GGA-PBE gives GaP (biaxially strained by +2.4% in the (001) plane) (remark: doubtful) a static dielectric constant of 13.5. Measurements on unstrained GaP (cubic, F-43m) find a static permittivity of 11. GGA-PBE gives monoclinic TiSi₂O₆ in C2 a static dielectric constant of 5.5. GGA-PBEsol predicts that normal spinel MgGa₂O₄ (biaxially strained by -1% in the (001) plane) has a static dielectric constant of 10.0. In the lab, unstrained MgGa2O4 (spinel, Fd-3m) shows a static permittivity of 9.3 (maximum value among ceramics). GGA-PBE gives tetragonal BeZnO₂ in I4̄2d a static dielectric constant of 9.2.